DFT results

| formula | symmetry | observed | functional | remark | formation energy [eV atom⁻¹] |
|---|---|---|---|---|---|
| NaCaBN2 | I-4m2 | - | PBEsol | - | -0.9 |
| VMoSiGe | Pmm2, #25 | - | OFR2 | - | -0.1 |
| SrCaLa4In2N2 | I4/mmm, #139 | - | PBEsol | - | -0.8 |
| YAlO3 | P21/m | YAlO3 (perovskite, Pnma): formation enthalpy -1813.4 kJ/mol, or -3.7589 eV/atom (298 K) | LDA | - | -3.6 |
| CsClF2 | R-3m | - | RPA@r2SCAN | - | -1.7 |
| TiAgSn | P63/mmc | - | BLYP | doubtful: it includes the strain energy of another functional's geometry | 0.1 |
| L12-ordered Fe3Pt | - | - | PBEsol | - | 0.0 |
| KYLuF7 | Amm2 | - | PBEsol | - | -3.9 |
| In5PAs3Sb | Imm2, #44 | - | PBEsol | - | -0.2 |
| W3Ge4Si2 | C222, #21 | - | PBEsol | - | -0.1 |
| Bi3AsS6 | R3m, #160 | - | r2SCAN+D3(BJ) | - | -0.4 |
| V8Pd | I4/mmm | - | BLYP | doubtful: it includes the strain energy of another functional's geometry | -0.1 |
| WTi2Si6 | C222 | - | PET-OMAD-S (machine-learned potential) | - | -0.6 |
| BaSrAl4O8 | P1, #1 | - | MS0 | - | -3.3 |
| ordered Mg0.8Zn0.2Se | R-3m, #166 | - | PBEsol | - | -1.1 |
| Ca2MgS3 | P-3m1, #164 | - | SCAN | - | -2.2 |
| LaAu2In2 | I4/mmm | - | MS2 | doubtful: it includes the strain energy of another functional's geometry | -0.6 |
| MgLaScIn | F-43m, #216 | - | AM05 | - | -0.3 |
| CaLaAsTe | R3m | - | PET-OMAD-S (machine-learned potential) | - | -1.5 |
| MgCu3B | Amm2, #38 | - | HSE06 | - | 0.2 |
| BaSr2Pb3Se5S | P1, #1 | - | HSE06 | - | -1.4 |
| ordered NbW0.5Mo0.5 | Pmmm, #47 | - | HSE06 | doubtful: it includes the strain energy of another functional's geometry | -0.1 |
| Sn2Ge3 | R-3m | - | PET-MAD-S 1.6 (machine-learned potential) | - | 0.1 |
| K4Na2AsSb | P-6m2, #187 | - | SevenNet-l3i5 (machine-learned potential) | - | -0.4 |
| NiPt5Rh2 | I4/mmm | - | MACE-MPA-0 (machine-learned potential) | - | 0.0 |
| Cd6HfO8 | Fm-3m | - | LDA | - | -1.7 |
| KNa2TlBr4 | P2/m | - | HSE06 | - | -1.6 |
| D019 MoIr3 | - | - | HSE06 | doubtful: it includes the strain energy of another functional's geometry | -0.4 |
| TiW2RuN4 | P-3m1, #164 | - | SevenNet-0 (machine-learned potential) | - | -0.5 |
| HfV2B6 | P6/mmm | - | LDA | - | -0.9 |
| LaHCl2 | R3m, #160 | - | optB88-vdW | - | -2.1 |
| Pb2ZnSSe2 | Imm2, #44 | - | vdW-DF3-opt2 | doubtful: it includes the strain energy of another functional's geometry | -0.5 |